* Ag2CaPbBr6 (R3, No. 146): PET-OMAD-S (machine-learned potential) bulk modulus B_0 32 GPa
* In3AlP3As (R3m): SevenNet-0 (machine-learned potential) lowest zone-centre optic mode frequency (negative when imaginary) 35.41 cm^-1
* Ge3Sc2Se2Te4 (R3m, No. 160): rVV10 heat of formation -0.6 eV per atom
* Al2In2P3As (P3m1, No. 156): HSEsol calculated band-gap energy 2.1 eV
* Ga2NAs (R3m, No. 160): DFT-PBEsol cell volume per atom 17 A^3/atom
* V4WRu (Cmmm, No. 65): hybrid DFT (HSE06) heat of formation -0.3 eV per atom
* Li2CaOSe (P4/mmm, No. 123): BLYP cell volume per atom 16 A^3/atom
* NiO2F2 (P-1, No. 2), -2.4% uniaxial strain along [010]: vdW-DF cell volume per atom 12 A^3/atom